First-principles data

Within a collision-limit estimate on ωB97M(2)//PBE0-D3(BJ), the gas-phase reaction RuCpI(CO)2 → RuCp(CO)2 + I (remark: not checked against measurements) is found to have a log10 of an upper bound on the high-pressure rate constant in s⁻¹ (200 °C) of -11.5, a log10 of an upper bound on the high-pressure rate constant in s⁻¹ (300 °C) of -6.5 and a log10 of an upper bound on the high-pressure rate constant in s⁻¹ (400 °C) of -3.0. Within r2SCAN with half a core hole, an O atom (neighbours Ga at 1.89 Å (which has 4 O), Ga at 1.96 Å (4 O), Ga at 2.01 Å (4 O); 1.77 Å from the defect) at an O vacancy (charge +2; the missing O was bonded to 2 Ga and 1 Zn; nearest metals Ga at 1.8 Å, Ga at 2.0 Å, Zn at 2.3 Å, Zn at 3.0 Å and Zn at 3.7 Å) in low-density a-InGaZnO4 (ρ = 5.24 g/cm³) (1 eV smearing, energy calibration from the experimental ZnO peak position) (remark: such values missed their lab check; a learned potential made the glass; includes a lasting rearrangement of the glass) is found to have an onset of the O K-edge absorption (where the cross-section reaches 0.25 Mb) of 532.56 eV, a centroid of the O K-edge absorption (over 528 to 548 eV) of 538.71 eV and a peak energy of the O K-edge absorption (the only peak) of 534.7 eV. A Hf atom (in C5H6HfO; bonded to O and 5 C, and to 3 O of the surface) of the adsorbed product of the step (O)2Hf(C5H5)(NMe2)* + H2O → (O)2Hf(C5H5)(OH)* + HNMe2 (earlier: HfCp(NMe2)3 binds at O-H and loses NMe2 as HNMe2, then the grafted group loses NMe2 as HNMe2 to another O-H) on OH-terminated m-HfO2(-111) (terminal OH: 2.3 nm⁻², bridging OH: 2.3 nm⁻²) (areal coverage of 0.76 per square nanometer) was studied in PBEsol ΔSCF on r2SCAN+rVV10 geometries (remark: not checked against measurements; the product may have lower forms; less sure for a transition metal in a compound), where its core-level Hf 4f7/2 binding-energy shift (relative to Hf bonded to 3 N and 5 C in gaseous HfCp(NMe2)3) equals 0.68 eV. Within transition-state theory on r2SCAN-D4//PBE0-D3(BJ), the gas-phase reaction Hf(MeCp)2Me(OMe) + H2O → Hf(MeCp)2(OH)(OMe) + CH4 (remark: not checked against measurements; the barrier from the reactants' complex may be much higher) is found to have a log10 of the rate per molecule in s⁻¹ under 100 Pa of the co-reactant (200 °C) of -3.2, a log10 of the rate per molecule in s⁻¹ under 100 Pa of the co-reactant (300 °C) of -2.3 and a log10 of the rate per molecule in s⁻¹ under 100 Pa of the co-reactant (400 °C) of -1.6. layer of Si adatoms on the (10-11) surface of Ru (supercell area of 0.93 nm²) was studied in rev-vdW-DF2, where its work function (1.1 per nm²) equals 5.16 eV, its mean Bader charge per adsorbate (1.1 per nm²) equals 0.39 e, its work function (4.3 per nm²) equals 5.05 eV, its mean Bader charge per adsorbate (4.3 per nm²) equals 0.38 e, its work function (7.6 per nm²) equals 4.98 eV and its mean Bader charge per adsorbate (7.6 per nm²) equals 0.35 e. Within transition-state theory on r2SCAN+rVV10, tricarbonyl(1,3-cyclohexadiene)ruthenium adsorbed on a full inhibitor layer of (dimethylamino)trimethylsilane (bound by SiMe3(NMe2) + H* → SiC3H9* + C2H7N; 0.7 per nm²) on methylated a-SiO2 (SiOCH model) with 2.8 Si-CH3 and 1.4 OH per nm² (surface cell area 1.45 nm²) (remark: not checked against measurements; one patch of a glass that a learned potential made; the slab may have a lower form; with estimated vibrations) is found to have a Arrhenius activation energy of molecular desorption (250 °C) of 0.53 eV, a log10 of the prefactor of molecular desorption in s⁻¹ (250 °C) of 18.1, a log10 of the rate constant of molecular desorption in s⁻¹ (150 °C) of 11.7 and a log10 of the rate constant of molecular desorption in s⁻¹ (250 °C) of 12.9. Within DD-r2SCAN, the point defect B_Ga in wurtzite gallium mononitride (spin state with total moment 1 μB for defect charge +1 and 0 μB for defect charge 0) (remark: from an extrapolated curve; such barriers missed their lab check, and real ones can be far lower) is found to have a Marcus capture barrier (electron capture at charge +1) of 0.54 eV, a classical capture barrier from the configuration-coordinate curves (hole capture at charge 0) of 0.34 eV and a Marcus capture barrier (hole capture at charge 0) of 0.18 eV. Within transition-state theory on r2SCAN+rVV10, the reaction O-[C5H13O2Si]* + Hf(NMe2)4 → O-Hf(NMe2)3* + [C5H13O2Si]NMe2 (Hf(NMe2)4 = tetrakis(dimethylamido)hafnium) at a full inhibitor layer of trimethoxy(propyl)silane (bound by Si(nPr)(OMe)3 + H* → SiC5H13O2* + CH4O; 1.6 per nm²) on OH-terminated amorphous Ta2O5 (4.7 OH nm⁻²) (in-plane cell area 1.27 nm², pressure of the gas 10 Pa) (remark: not checked against measurements; an unconfirmed saddle; one patch of a glass that a learned potential made; the slab has a lower form; with estimated vibrations) is found to have a log10 of the prefactor of the reaction from the adsorbed state in s⁻¹ (250 °C) of 8.5 and a log10 of the rate constant of the reaction from the adsorbed state in s⁻¹ (250 °C) of -9.6. the reaction Ni(CH3N(CH3)CHCH(CH3)O)(dmap)* → Ni(dmap)* + CH3N(CH3)CHCH(CH3)O* on Ni/Si-terminated NiSi(111) (dmap: 1-dimethylamino-2-propoxide) was studied in RPBE//rev-vdW-DF2 (remark: the saddle has no imaginary mode on a rigid slab; the barrier may be too low, as DFT didn't follow the whole path), where its activation barrier from the adsorbed reactant equals 0.13 eV. a (0001) slab of AlN in the wurtzite structure between the NiO2 faces of shorted LaNiO3(001) electrodes (8 cation planes thick, cubic perovskite LaNiO3 strained to fit the film, single domain) was studied in spin-polarized r2SCAN+rVV10 on geometries relaxed without spin (remark: the same calculation in HSE06 missed its lab check; an electrode reconstructed; an interface reacted; sensitive to spin), where its electron barrier (interface that the polarization points away from) equals 3.47 eV, its electron barrier (interface that the polarization points toward) equals 3.32 eV, its hole barrier (interface that the polarization points away from) equals 1.46 eV and its hole barrier (interface that the polarization points toward) equals 1.61 eV. Within DFT (PBEsol), monoclinic (P21/c) HfO2 with Gd on 12.5% of the cation sites and compensating vacancies on 3.12% of the O sites (clamped to the polar phase's (111) plane at +2% biaxial strain, in its own lowest orientation, one quasi-random Hf28Gd4O62 cell) (remark: not checked against measurements; 4f levels left out) is found to have a calculated band gap (counting any defect levels) of 3.76 eV. Within PBEsol ΔSCF on r2SCAN+rVV10 geometries, a Ta atom (bonded to 5 N, and to N of the surface) of intact adsorbed Ta(NMe2)5 on clean (100)-oriented TiN surface (areal coverage of 0.86 per square nanometer) (remark: its lab check passed, but had no case like this; its calibration, in a metal, may not carry over; less sure for a transition metal in a compound) is found to have a core-level Ta 4f7/2 binding energy (from the Fermi level, calibrated to one measured line) of 24.14 eV. Within HSE06 hybrid DFT, the point defect Mn_i in diamond cubic elemental silicon (charge +1, spin 2, about C3v symmetry, nucleus: Si with 4 Si at 2.36 to 2.41 Å and 1 Mn at 2.73 Å, 2.73 Å from the atom with the most spin, mean of 3 alike) is found to have a net spin on the atom (in its Voronoi cell) of 0.019 electrons, a net s spin on the atom (in its PAW sphere) of 0.002 electrons and a net p spin on the atom (in its PAW sphere) of 0.009 electrons. Within ωB97M-V//ωB97X-D3(BJ), the gas-phase dissociation Ni(CO)2(SMe2)⁺ → Ni(CO)2 + Me2S⁺ (remark: not checked against measurements; the double hybrid and the other functionals disagree) is found to have a dissociation energy at 0 K of 3.09 eV. A Cl atom (bonded to Si; one of 2 alike) of intact adsorbed SiH2Cl2 on bare Cu(111) (coverage 1.14 per nm²) was studied in r2SCAN on r2SCAN+rVV10 geometries, where its Bader charge of Cl (ground state) equals -0.74 e, its Bader charge of Cl (with the core hole, counting its charge) equals -0.07 e and its adsorbate's gain of Bader electrons with the core hole (which overstates the charge transfer) equals 0.61. Within DFT (PBEsol), the step (edge ∥ [010]) on the (100) surface (Al termination) of ruthenium monoaluminide (Pm-3m) (vicinal (301), terrace width = 8.9 Å, step height = 1 layer, unreconstructed, minimum-energy edge termination (PBEsol, midpoint μ), CN_min = 6 (Al), Al excess vs bulk + terraces = 0.5 atoms/period) (remark: such dipoles came out smaller than the few measured ones) is found to have a step dipole moment per period (positive if it lowers the work function) of -0.433 D.